{"compound": "La₃InS", "space_group": "Pm3̄m, #221", "method": "PET-OMat-S (machine-learned potential)", "volume [Å³ per atom]": 33.4}
{"compound": "CuF₃", "space_group": "C2/m, #12", "method": "PBE0", "largest atomic spin magnetic moment [μB]": 1.282}
{"compound": "ordered BePbP₁.₅Sb₀.₅", "space_group": "C2, #5", "method": "PET-OMat-S (machine-learned potential)", "compression modulus [GPa]": 58}
{"compound": "Zr2AuC", "space_group": "R-3m", "method": "HSE06", "near-Fermi-level density of states (DOS, window half-width ≈ 0.2 eV) [states/eV per atom]": 0.592, "average electron speed at the Fermi level [10⁵ m/s]": 3.805}